formula & symmetry & case & functional & remark & result \\
\hline
C1 Ge3 Y5 & P6_3/mcm & crystal structure from r2SCAN & r2SCAN + Boltzmann transport with a constant mean free path & this method missed its lab check; so anisotropic that a polycrystal's value can lie far from the mean & apparent carrier density from the size of the mean Hall coefficient at 295 K 0.847 ×10²² cm⁻³; Hall mobility at 295 K per nm of mean free path 2.35 cm²/(V s) \\
Cu in place of one Co atom in the top plane of the Co/Si-terminated CoSi2(110) surface & - & - & rev-vdW-DF2 & - & height of Cu above the clean surface's top atoms 0.20 Å; displacement of Cu from the lattice site 0.20 Å; distance from Cu to the nearest Si 2.45 Å; Bader charge of Cu -0.32 e; largest displacement of a host atom 0.17 Å \\
amorphous Ga-Zn-O with Ga:Zn = 5:1 & - & H atom (neighbours Zn at 1.64 Å (which has 3 O); nearest O at 2.26 and 2.38 Å; H at 2.12 Å) with the most spin in its sphere at an O vacancy holding two H (charge +1; as two H on metals; the missing O was bonded to 2 Ga and 2 Zn; nearest metals Ga at 2.0 Å, Zn at 2.0 Å, Zn at 2.3 Å, Ga at 2.4 Å and Ga at 3.3 Å) & LAK on r2SCAN geometries & a learned potential made the glass; this form is never the stable one in HSE06 & isotropic ¹H hyperfine coupling 802 MHz; principal ¹H hyperfine value (smallest in size) 799 MHz; principal ¹H hyperfine value (middle in size) 802 MHz; principal ¹H hyperfine value (largest in size) 804 MHz \\
the Sc-rich antiphase boundary on (1 0 0) with displacement vector 1/2[1 -1 1] in CsCl-type ScAl & - & - & LAK + Landauer transport & the same calculation in r2SCAN missed its lab check on pure metals' clean boundaries; without spin, though a magnetic state lies lower & specific resistance 2.83 fΩ m²; mean electron reflection probability 51.3 %; Landauer conductance per area 0.1808 ×10¹⁵ S/m² \\
amorphous In-Zn oxide (In:Zn = 5:1) & - & In atom (bonded to 6 O; 3.71 Å from the defect) at an O vacancy (charge 0; the missing O was bonded to 1 In and 2 Zn; nearest metals In at 1.7 Å, Zn at 1.7 Å, Zn at 2.6 Å, In at 3.5 Å and In at 3.6 Å) & HSE06 on r2SCAN geometries & such values missed their lab check, which had only other elements; a learned potential made the glass; the sign means little, as η is near 1 & quadrupole coupling C_Q of ¹¹⁵In -274 MHz \\
amorphous Ga-Zn-O with Ga:Zn = 1:2 & - & O atom (neighbours Ga at 1.88 Å (which has 4 O), Ga at 1.93 Å (5 O), Zn at 1.97 Å (3 O); 3.16 Å from the defect) at an O vacancy (charge +1; the missing O was bonded to 4 Zn; nearest metals Zn at 1.7 Å, Zn at 1.7 Å, Zn at 2.2 Å, Zn at 3.2 Å and Zn at 3.3 Å) & r2SCAN meta-GGA & not checked against measurements; a learned potential made the glass; the structure isn't a minimum in HSE06; this form is never the stable one in HSE06 & isotropic ¹⁷O hyperfine coupling -41.7 MHz; principal ¹⁷O hyperfine value (smallest in size) -34.2 MHz; principal ¹⁷O hyperfine value (middle in size) -34.4 MHz; principal ¹⁷O hyperfine value (largest in size) -56.7 MHz \\
MgOs3B4 & Cmcm & r2SCAN structure, axes a < c < b & HSE06 hybrid DFT & - & product ρλ of resistivity and mean free path (constant mean free path, along a) 16.9 ×10⁻¹⁶ Ω m²; product ρλ of resistivity and mean free path (constant mean free path, along b) 69.2 ×10⁻¹⁶ Ω m²; product ρλ of resistivity and mean free path (constant mean free path, along c) 10.6 ×10⁻¹⁶ Ω m²; product ρλ of resistivity and mean free path (constant mean free path, from the conductivity's mean over directions) 17.8 ×10⁻¹⁶ Ω m² \\
gaseous NiF(dmamp) & - & name: (1-dimethylamino-2-methyl-2-propoxo)fluoronickel & PBE0-D3(BJ)//ωB97X-D3(BJ) & not checked against measurements & vertical ionization energy 8.62 eV; adiabatic ionization energy 8.16 eV; adiabatic electron affinity 0.69 eV; anion vertical detachment energy 1.05 eV \\